[HSE12] CsCuNa2S2(100) surface (I4/mmm), 9.9 Å thick layer: computed smallest direct gap = 2.860 eV
[PBEsol] BaPdSi3 (I4mm), Bi substituting for Si (5-fold site), 1 in 15: substitution energy = 0.46 eV
[HSE06] Al8Cu2Ni2Ru3W (Fmmm) (remark: doubtful: it includes the strain energy of another functional's geometry): formation energy = -0.52 eV/atom
[r2SCAN+rVV10] Br6CsMnY(11-20) surface (P312), 3.5 Å thick layer: magnetic moment = 0.56 μB/atom
[HISS] YAgOSe (R-3m), (11-20) surface, 9.9 Å film: computed band gap = 2.22 eV
[r2SCAN] AsGa2In2P3 (Cmm2): volume = 23.5 Å³/atom
[r2SCAN+rVV10] Mn6Nb7(10-11) surface (R-3m), 12.6 Å thick layer: work function = 4.22 eV
[r2SCAN] Hf3P (Cmcm): density of states within about 0.2 eV of the Fermi level = 0.526 states/eV per atom